N vacancy with added OH near the Si3N4/Si(001) interface, 0.1 angstroms inside the silicon from interface 1
functional: DFT (r2SCAN)
remark: one site in one model; the passivant doesn't stay bonded at the defect; this method missed its lab check
r(Si-H) at charge 0: 1.488 Å
harmonic Si-H stretch wavenumber, charge state 0: 2163 1/cm
Si-H stretch wavenumber with anharmonic correction, charge 0: 2088 1/cm
harmonic Si–deuterium stretch wavenumber, q = 0: 1556 1/cm
anharmonic ν(Si-D), q = 0: 1518 1/cm

nitrogen vacancy with an added hydrogen atom near the interface of Si3N4 deposited on the polar faces of GaN, 3.4 Å into amorphous Si3N4 from interface 1 (Ga face, (0001), of GaN)
functional: DFT (r2SCAN)
remark: one site in one model; the defect moves or rebonds away from this site; this method missed its lab check
r(Si-H) at charge 0: 1.463 Å
harmonic Si-H stretch wavenumber, charge state 0: 2308 1/cm
Si-H stretch wavenumber with anharmonic correction, charge 0: 2239 1/cm
harmonic Si–deuterium stretch wavenumber, q = 0: 1661 1/cm
anharmonic ν(Si-D), q = 0: 1625 1/cm

a Si vacancy with added 3 H near the interface of pseudomorphic Si0.5Ge0.5 on Si(001), 3.4 Å into the Si from interface 1
functional: DFT (r2SCAN)
remark: one site in one model; this method missed its lab check
r(Si-H) at charge 0: 1.478 Å
harmonic Si-H stretch wavenumber, charge state 0: 2226 1/cm
Si-H stretch wavenumber with anharmonic correction, charge 0: 2143 1/cm
harmonic Si–deuterium stretch wavenumber, q = 0: 1602 1/cm
anharmonic ν(Si-D), q = 0: 1559 1/cm